| Crystal | System | Theory | Remark | ΔE_ads for the molecularly adsorbed state (negative = stable) [eV] |
|---|---|---|---|---|
| a-Si3N4 with 4.3 NH2/nm² and 4.3 NH/nm² | pyrrole adsorbed, 1.16 nm² cell | HSE06-D3(BJ)//r2SCAN+rVV10 | not checked against measurements; one patch of a glass that a learned potential made; the slab has a lower form | -0.86 |
| clean (110) surface of tungsten | methoxo(methyl)bis(methylcyclopentadienyl)hafnium adsorbed on a full inhibitor layer of butanethiol (bound by BuSH → C4H9* + S* + ½ H2; 2.7 per nm²), 1.48 nm² cell | rev-vdW-DF2//r2SCAN+rVV10 | not checked against measurements | -0.81 |
| (101)-oriented α-cristobalite SiO2 with single ≡Si–OH groups at a surface concentration of 4.9 nm⁻² | bis(ethylcyclopentadienyl)ruthenium adsorbed on a full inhibitor layer of (dimethylamino)trimethylsilane (bound by SiMe3(NMe2) + H* → SiC3H9* + C2H7N; 2.5 per nm²), 1.63 nm² cell | optB88-vdW//r2SCAN+rVV10 | not checked against measurements | -0.83 |
| clean (0001) surface of ruthenium | MoO2Cl2 adsorbed on a full inhibitor layer of butanal (bound by butanal → C4H7O* + ½ H2; 3.8 per nm²), less one molecule per cell,, 1.57 nm² cell | r2SCAN+rVV10 | not checked against measurements | -3.28 |
| clean (110) surface of molybdenum | dicarbonyl(cyclopentadienyl)(ethyl)ruthenium adsorbed, 1.12 nm² cell | optB88-vdW//r2SCAN+rVV10 | not checked against measurements | -3.69 |
| bare TiN(100) surface | MoCl5 adsorbed on a full inhibitor layer of hexafluoroacetylacetone (enol) (bound by Hhfac → C5HO2F6* + ½ H2; 2.8 per nm²), 1.78 nm² cell | r2SCAN+rVV10 | not checked against measurements; the adsorbed precursor is ionized, so this holds only at about one per cell | -0.83 |
| a-TiO2 (4.1 OH/nm²) | tetrakis(dimethylamido)titanium adsorbed on a full inhibitor layer of aniline (bound by aniline + OH* → C6H6N* + H2O; 2.7 per nm²), less one molecule per cell,, 1.46 nm² cell | r2SCAN+rVV10 | not checked against measurements; one patch of a glass that a learned potential made | -1.55 |
| a-HfO2 (6.7 OH/nm²) | 1,2,4-triazole adsorbed, 1.19 nm² cell | optB88-vdW//r2SCAN+rVV10 | not checked against measurements; one patch of a glass that a learned potential made | -1.49 |
| bare Cu(111) | H2 adsorbed on a full inhibitor layer of 2,2,6,6-tetramethyl-3,5-heptanedione (enol) (bound by Hthd → C11H19O2* + ½ H2; 1.3 per nm²), 1.48 nm² cell | r2SCAN+rVV10 | this method missed its lab check on layers' densities and losses | -0.01 |